Simulation summary

HSE gives Ba2Zn4Si3GeO14 (space group Pm) (remark: doubtful: it includes the strain energy of another functional's geometry) an energy of mixing from BaZn2Si2O7 and BaZn2Ge2O7 in the Cmcm structure of 1.465 meV/atom.